Relaxed structures from a DFT study of F on O's site next to Ti on Hf's site in HfSiO4 (I41/amd)

They can include metastable forms, forms that only their symmetry keeps from distorting, and reference structures, such as a clean host or a free molecule. Many lattices were held, and may come from another functional. Learned potentials proposed many of the starting structures, and made any amorphous part.

A supercell with the defect (1 F, 15 Hf, 63 O, 16 Si and 1 Ti atoms, net moment 1 μB), relaxed in r2SCAN:
96
Lattice="-6.5812 -6.5812 -5.9708 -6.5812 6.5812 5.9708 -6.5812 6.5812 -5.9708" pbc="T T T"
O -13.179 0.429 -10.774
Si -13.214 1.641 -9.683
O -11.973 1.641 -8.626
O -14.431 1.652 -8.605
Hf -9.872 1.638 -8.214
O -16.454 3.713 -7.913
O -9.872 -2.868 -7.777
O -9.872 -0.434 -7.805
O -9.873 3.717 -7.789
O -13.157 3.724 -7.133
Si -16.454 4.871 -6.765
Si -9.873 -1.638 -6.718
Hf -13.181 1.647 -6.726
Si -9.873 4.934 -6.714
O -11.088 1.648 -6.309
O -8.657 1.649 -6.309
O -17.662 4.891 -5.667
O -15.245 4.891 -5.667
O -11.082 -1.619 -5.632
O -8.663 -1.619 -5.631
O -11.087 4.956 -5.637
O -8.659 4.956 -5.637
Hf -6.582 -1.645 -5.224
Si -9.873 1.678 -5.235
Hf -13.167 4.933 -5.228
Hf -6.578 4.933 -5.228
O -6.624 -3.727 -4.803
O -13.155 0.428 -4.807
O -6.59 0.428 -4.808
O -13.15 2.861 -4.809
O -6.594 2.861 -4.809
O -13.147 7.01 -4.803
O -16.454 6.998 -4.154
O -9.873 0.468 -4.137
O -9.873 2.882 -4.149
O -9.873 7.052 -4.114
Hf -9.873 -1.545 -3.72
Si -13.158 1.645 -3.734
Si -6.588 1.645 -3.734
Hf -16.454 4.927 -3.748
Hf -9.873 4.96 -3.718
Si -13.112 8.221 -3.712
O -7.799 -1.636 -3.324
O -5.371 -1.648 -3.316
O -14.382 4.933 -3.323
O -11.952 4.927 -3.316
O -7.794 4.927 -3.316
O -5.364 4.933 -3.323
O -14.373 1.644 -2.656
O -11.944 1.645 -2.651
O -7.801 1.645 -2.651
O -5.373 1.644 -2.656
O -14.354 8.222 -2.656
O -11.896 8.233 -2.634
Hf -3.291 1.641 -2.26
Si -6.586 -1.645 -2.24
Hf -9.873 1.659 -2.231
Si -13.167 4.933 -2.241
Si -6.578 4.932 -2.241
Ti -9.873 8.112 -2.051
O -9.872 -0.432 -1.822
O -3.291 -0.437 -1.826
O -9.873 3.704 -1.814
O -9.873 6.112 -1.829
O -6.594 -0.43 -1.163
O -13.174 3.718 -1.16
O -6.572 3.718 -1.159
O -13.161 6.144 -1.16
O -6.585 6.144 -1.16
O -13.17 10.306 -1.162
Hf -13.145 8.228 -0.755
Hf -13.151 1.641 -0.743
Hf -6.594 1.641 -0.743
Si -9.873 4.918 -0.737
O -11.087 1.647 -0.324
O -8.658 1.647 -0.324
O -4.513 1.607 -0.347
O -2.07 1.607 -0.346
O -11.097 8.231 -0.286
O -8.648 8.231 -0.286
O -11.087 4.919 0.341
O -8.659 4.919 0.341
Si -3.291 1.531 0.686
Hf -6.583 4.936 0.747
Si -9.872 1.638 0.752
Si -9.872 8.221 0.765
O -6.54 2.854 1.168
F -3.291 2.936 1.542
O -9.873 2.847 1.835
O -9.873 7.002 1.837
O -9.873 9.431 1.847
Hf -9.873 4.926 2.247
O -5.365 4.946 2.647
O -7.793 4.933 2.654
Si -6.578 4.936 3.731
O -6.57 6.152 4.808

A supercell with the defect (1 F, 15 Hf, 63 O, 16 Si and 1 Ti atoms, net moment 1 μB), relaxed in HSE06:
96
Lattice="-6.5812 -6.5812 -5.9708 -6.5812 6.5812 5.9708 -6.5812 6.5812 -5.9708" pbc="T T T"
O -13.177 0.432 -10.777
Si -13.211 1.64 -9.683
O -14.423 1.649 -8.603
O -11.973 1.641 -8.623
Hf -9.873 1.638 -8.213
O -16.453 3.72 -7.91
O -9.873 -2.865 -7.78
O -9.873 -0.437 -7.806
O -9.872 3.72 -7.793
O -13.158 3.727 -7.13
Si -16.454 4.876 -6.763
Si -9.873 -1.639 -6.717
Hf -13.182 1.647 -6.727
Si -9.873 4.933 -6.715
O -11.085 1.65 -6.311
O -8.66 1.65 -6.311
O -17.659 4.896 -5.663
O -15.248 4.896 -5.663
O -11.079 -1.62 -5.628
O -8.666 -1.62 -5.628
O -11.084 4.953 -5.635
O -8.661 4.953 -5.635
Hf -6.582 -1.645 -5.224
Si -9.873 1.678 -5.235
Hf -13.167 4.933 -5.228
Hf -6.578 4.932 -5.228
O -6.621 -3.731 -4.805
O -13.156 0.431 -4.81
O -6.59 0.431 -4.81
O -13.153 2.858 -4.812
O -6.593 2.858 -4.812
O -13.149 7.013 -4.806
O -16.454 7.002 -4.15
O -9.873 0.471 -4.136
O -9.873 2.878 -4.146
O -9.873 7.05 -4.118
Hf -9.873 -1.539 -3.717
Si -13.158 1.645 -3.735
Si -6.588 1.645 -3.735
Hf -16.454 4.929 -3.747
Hf -9.873 4.959 -3.718
Si -13.115 8.221 -3.712
O -7.796 -1.635 -3.325
O -5.374 -1.649 -3.318
O -14.379 4.933 -3.325
O -11.954 4.928 -3.318
O -7.791 4.928 -3.318
O -5.367 4.933 -3.325
O -14.37 1.645 -2.655
O -5.376 1.645 -2.655
O -14.353 8.222 -2.653
O -11.947 1.645 -2.649
O -7.798 1.645 -2.649
O -11.904 8.231 -2.632
Hf -3.292 1.641 -2.261
Si -6.586 -1.645 -2.24
Hf -9.873 1.662 -2.23
Si -13.167 4.932 -2.24
Si -6.579 4.932 -2.24
Ti -9.873 8.109 -2.045
O -9.872 -0.432 -1.825
O -3.291 -0.44 -1.828
O -9.873 3.707 -1.815
O -9.873 6.109 -1.83
O -6.594 -0.433 -1.161
O -13.172 3.721 -1.157
O -6.573 3.721 -1.157
O -13.162 6.141 -1.157
O -6.584 6.141 -1.157
O -13.169 10.309 -1.159
Hf -13.145 8.228 -0.756
Hf -13.151 1.641 -0.743
Hf -6.595 1.641 -0.743
Si -9.873 4.919 -0.736
O -4.511 1.605 -0.352
O -2.072 1.605 -0.352
O -11.084 1.647 -0.327
O -8.661 1.647 -0.327
O -11.094 8.227 -0.288
O -8.652 8.228 -0.288
O -11.084 4.92 0.344
O -8.662 4.92 0.344
Si -3.291 1.527 0.681
Hf -6.582 4.936 0.747
Si -9.873 1.638 0.752
Si -9.873 8.221 0.767
O -6.543 2.851 1.166
F -3.291 2.926 1.541
O -9.873 2.845 1.837
O -9.873 7.006 1.842
O -9.873 9.43 1.849
Hf -9.873 4.926 2.248
O -5.367 4.946 2.646
O -7.79 4.933 2.652
Si -6.578 4.936 3.731
O -6.57 6.148 4.81

A supercell with the defect (1 F, 15 Hf, 63 O, 16 Si and 1 Ti atoms, net moment 1 μB), relaxed in PBEsol:
96
Lattice="-6.5812 -6.5812 -5.9708 -6.5812 6.5812 5.9708 -6.5812 6.5812 -5.9708" pbc="T T T"
O -13.178 0.426 -10.783
Si -13.218 1.639 -9.682
O -14.437 1.65 -8.593
O -11.972 1.641 -8.617
Hf -9.873 1.638 -8.216
O -16.453 3.702 -7.925
O -9.873 -2.87 -7.786
O -9.873 -0.432 -7.819
O -9.873 3.714 -7.798
O -13.155 3.722 -7.123
Si -16.454 4.864 -6.768
Si -9.873 -1.635 -6.72
Hf -13.182 1.646 -6.726
Si -9.873 4.934 -6.715
O -11.091 1.648 -6.319
O -8.655 1.648 -6.319
O -17.664 4.889 -5.658
O -15.244 4.889 -5.657
O -11.085 -1.61 -5.625
O -8.66 -1.61 -5.625
O -11.089 4.959 -5.627
O -8.657 4.959 -5.627
Hf -6.582 -1.646 -5.224
Si -9.873 1.679 -5.236
Hf -13.169 4.933 -5.228
Hf -6.577 4.933 -5.228
O -6.627 -3.726 -4.812
O -13.158 0.426 -4.817
O -6.587 0.425 -4.817
O -13.151 2.863 -4.818
O -6.595 2.862 -4.818
O -13.148 7.008 -4.812
O -9.873 0.468 -4.127
O -9.873 2.884 -4.139
O -16.454 6.997 -4.146
O -9.873 7.057 -4.091
Hf -9.873 -1.545 -3.724
Si -13.158 1.645 -3.734
Si -6.587 1.645 -3.734
Hf -16.454 4.926 -3.749
Hf -9.873 4.96 -3.719
Si -13.109 8.221 -3.711
O -7.801 -1.638 -3.334
O -5.369 -1.649 -3.326
O -14.384 4.933 -3.332
O -11.949 4.928 -3.325
O -7.796 4.927 -3.325
O -5.362 4.932 -3.332
O -14.375 1.644 -2.646
O -11.942 1.644 -2.642
O -7.803 1.645 -2.642
O -5.37 1.644 -2.646
O -14.355 8.222 -2.647
O -11.89 8.231 -2.623
Hf -3.292 1.64 -2.257
Si -6.586 -1.646 -2.24
Hf -9.873 1.658 -2.231
Si -13.167 4.932 -2.241
Si -6.579 4.932 -2.241
Ti -9.873 8.108 -2.048
O -9.873 -0.433 -1.83
O -3.292 -0.435 -1.837
O -9.873 3.706 -1.827
O -9.872 6.12 -1.836
O -6.596 -0.428 -1.154
O -13.159 6.146 -1.151
O -6.586 6.146 -1.151
O -13.172 10.303 -1.152
O -13.174 3.715 -1.15
O -6.571 3.715 -1.15
Hf -13.145 8.227 -0.755
Hf -13.152 1.641 -0.742
Hf -6.594 1.641 -0.742
Si -9.873 4.92 -0.737
O -4.516 1.602 -0.354
O -2.068 1.602 -0.355
O -11.089 1.649 -0.335
O -8.656 1.649 -0.334
O -11.099 8.233 -0.299
O -8.647 8.234 -0.299
O -11.089 4.918 0.35
O -8.656 4.917 0.35
Si -3.292 1.529 0.689
Hf -6.582 4.935 0.746
Si -9.873 1.639 0.751
Si -9.873 8.221 0.764
O -6.538 2.855 1.159
F -3.291 2.949 1.534
O -9.873 2.85 1.844
O -9.873 6.999 1.844
O -9.873 9.432 1.856
Hf -9.873 4.926 2.247
O -7.795 4.933 2.645
O -5.362 4.943 2.637
Si -6.578 4.935 3.731
O -6.568 6.153 4.817

A supercell with the defect (1 F, 15 Hf, 63 O, 16 Si and 1 Ti atoms, net moment 1 μB), relaxed in RPBE:
96
Lattice="-6.5812 -6.5812 -5.9708 -6.5812 6.5812 5.9708 -6.5812 6.5812 -5.9708" pbc="T T T"
O -13.178 0.423 -10.772
Si -13.219 1.641 -9.682
O -11.968 1.641 -8.629
O -14.443 1.657 -8.607
Hf -9.873 1.638 -8.216
O -16.453 3.698 -7.916
O -9.873 -2.874 -7.774
O -9.873 -0.429 -7.809
O -9.873 3.71 -7.787
O -13.151 3.719 -7.133
Si -16.454 4.862 -6.767
Si -9.873 -1.636 -6.719
Hf -13.182 1.647 -6.727
Si -9.873 4.935 -6.714
O -11.094 1.646 -6.309
O -8.651 1.646 -6.309
O -17.668 4.886 -5.668
O -15.24 4.886 -5.668
O -11.088 -1.612 -5.634
O -8.657 -1.612 -5.634
O -11.092 4.961 -5.637
O -8.653 4.961 -5.637
Hf -6.581 -1.646 -5.225
Si -9.873 1.679 -5.236
Hf -13.168 4.933 -5.228
Hf -6.577 4.933 -5.228
O -6.626 -3.722 -4.803
O -13.157 0.422 -4.807
O -6.588 0.422 -4.807
O -13.149 2.866 -4.808
O -6.596 2.866 -4.808
O -13.148 7.004 -4.801
O -9.873 2.888 -4.15
O -16.454 6.992 -4.157
O -9.873 0.465 -4.136
O -9.873 7.05 -4.099
Hf -9.872 -1.545 -3.721
Si -13.158 1.645 -3.734
Si -6.587 1.645 -3.734
Hf -16.454 4.926 -3.749
Hf -9.872 4.961 -3.717
Si -13.109 8.222 -3.711
O -7.805 -1.641 -3.323
O -5.365 -1.648 -3.316
O -14.388 4.934 -3.322
O -11.946 4.926 -3.315
O -7.799 4.925 -3.315
O -5.357 4.934 -3.322
O -14.379 1.644 -2.656
O -11.939 1.644 -2.652
O -7.807 1.645 -2.652
O -5.367 1.644 -2.656
O -14.359 8.222 -2.658
O -11.884 8.238 -2.636
Hf -3.292 1.64 -2.258
Si -6.586 -1.646 -2.24
Hf -9.873 1.658 -2.23
Si -13.167 4.933 -2.241
Si -6.578 4.933 -2.241
Ti -9.873 8.116 -2.051
O -9.872 -0.43 -1.818
O -3.292 -0.431 -1.828
O -9.873 3.702 -1.816
O -9.872 6.124 -1.826
O -6.598 -0.424 -1.164
O -13.176 3.712 -1.16
O -6.569 3.712 -1.16
O -13.158 6.151 -1.162
O -6.588 6.151 -1.162
O -13.175 10.299 -1.162
Hf -13.145 8.228 -0.756
Hf -13.151 1.641 -0.742
Hf -6.594 1.641 -0.742
Si -9.872 4.921 -0.738
O -11.093 1.649 -0.324
O -8.653 1.649 -0.323
O -4.519 1.602 -0.343
O -2.064 1.602 -0.343
O -11.103 8.238 -0.289
O -8.643 8.239 -0.289
O -11.093 4.917 0.34
O -8.653 4.917 0.34
Si -3.291 1.525 0.69
Hf -6.583 4.935 0.746
Si -9.873 1.639 0.752
Si -9.873 8.222 0.763
O -6.539 2.859 1.168
F -3.29 2.941 1.541
O -9.873 2.853 1.835
O -9.873 6.996 1.832
O -9.873 9.436 1.847
Hf -9.873 4.926 2.246
O -5.359 4.939 2.648
O -7.799 4.933 2.655
Si -6.578 4.935 3.731
O -6.566 6.157 4.807
